DFT results

| Compound | Case | Method | Remark | Result |
|---|---|---|---|---|
| acid dissociation [Hf(H$_3$SiO$_4$)(OH)(H$_2$O)$_5$]²⁺ ⇌ [Hf(H$_3$SiO$_4$)(OH)$_2$(H$_2$O)$_3$]⁺ + H$_2$O + H⁺ in water | ligand, in any protonation state: silicate | ωB97M-V/SMD//B3LYP-D4 with no outer waters and a literature proton hydration energy | this method missed its lab check; the method's mean absolute error on like measurements is 4.1 log units | acidity constant pK_a at 25 °C -4.0; standard Gibbs free energy of reaction at 25 °C -22.5 kJ/mol |
| acid dissociation [Ce(C$_2$H$_4$NO$_2$)(H$_2$O)$_7$]²⁺ ⇌ [Ce(C$_2$H$_4$NO$_2$)(OH)(H$_2$O)$_5$]⁺ + H$_2$O + H⁺ in water | ligand, in any protonation state: glycinate | r2SCAN-D4/SMD//B3LYP-D4 with 12 explicit outer waters | the same calculation in ωB97M-V/SMD missed its lab check; the method's mean absolute error on like measurements is 2.6 log units; Ce's f orbital was held fixed, which can move it by several kJ/mol | acidity constant pK_a at 25 °C 8.1 |
| solution-phase equilibrium [Au(C$_2$O$_4$)(H$_2$O)]⁻ ⇄ [Au(C$_2$O$_4$)(OH)]²⁻ + H⁺ (solvent: water) | ligand, in any protonation state: oxalate | ωB97M-V/SMD//B3LYP-D4 with 12 explicit outer waters | this method missed its lab check; the method's mean absolute error on like measurements is 1.6 log units | acidity constant pK_a at 25 °C 8.0; standard Gibbs free energy of reaction at 25 °C 45.8 kJ/mol |
| the aqueous equilibrium [Ta(H2PO4)2(OH)3(H2O)] ⇌ [Ta(HPO4)(H2PO4)(OH)3]⁻ + H2O + H⁺ | ligand, in any protonation state: phosphate | ωB97M-V/SMD//B3LYP-D4 with no outer waters and a literature proton hydration energy | this method missed its lab check; the method's mean absolute error on like measurements is 4.1 log units | acidity constant pK_a at 25 °C -0.4; standard Gibbs free energy of reaction at 25 °C -2.1 kJ/mol |
| reaction of [GeF(H$_2$O)$_2$]⁺ with H$_2$O in water to give [GeF(OH)(H$_2$O)$_2$] and H⁺ | - | ωB97M-V/SMD//B3LYP-D4 with no outer waters and a literature proton hydration energy | this method missed its lab check; the method's mean absolute error on like measurements is 4.1 log units | acidity constant pK_a at 25 °C -3.0; standard Gibbs free energy of reaction at 25 °C -16.9 kJ/mol |
| aqueous deprotonation reaction [Ba(C$_6$H$_5$O$_2$)(H$_2$O)$_8$]⁺ → [Ba(C$_6$H$_4$O$_2$)(H$_2$O)$_6$] + H⁺ + 2 H$_2$O | ligand, in any protonation state: catecholate | r2SCAN-D4/SMD//B3LYP-D4 with 12 explicit outer waters | the same calculation in ωB97M-V/SMD missed its lab check; the method's mean absolute error on like measurements is 2.6 log units | acidity constant pK_a at 25 °C 9.9 |
| the aqueous equilibrium [B(C3H3O4)(OH)2(H2O)] ⇌ [B(C3H2O4)(OH)2]⁻ + H2O + H⁺ | ligand, in any protonation state: malonate | ωB97M-V/C-PCM//B3LYP-D4 with no outer waters and a literature proton hydration energy | the same calculation in ωB97M-V/SMD missed its lab check | acidity constant pK_a at 25 °C -7.9 |
| acid–base equilibrium [V(NH$_3$)(H$_2$O)$_5$]³⁺ ⇌ H⁺ + [V(NH$_3$)(OH)(H$_2$O)$_4$]²⁺ in aqueous medium | - | ωB97M-V/SMD//B3LYP-D4 with no outer waters and a literature proton hydration energy | this method missed its lab check; the method's mean absolute error on like measurements is 4.1 log units | acidity constant pK_a at 25 °C -7.2; standard Gibbs free energy of reaction at 25 °C -41.2 kJ/mol |